Simulation summary

Q: What does LAK on r2SCAN geometries give for a Ga atom (bonded to 4 O at 1.81 to 1.88 Å) in amorphous mixed oxide of indium, gallium and zinc in the atomic proportions 2:2:1 (defect-free, quenched sample 3) (remark: such values missed their lab check; a learned potential made the glass)?
A: The ⁷¹Ga quadrupolar coupling constant C_Q is -21.6 MHz.

Task: estimate the LAK on r2SCAN geometries result for a Zn atom (bonded to 5 O at 1.96 to 2.22 Å) in low-density amorphous structure of InGaZnO4 at 5.24 grams per cubic centimetre (defect-free, quenched sample 3) (remark: such values missed their lab check; a learned potential made the glass).
Answer: ⁶⁷Zn quadrupolar coupling constant C_Q 24.3 MHz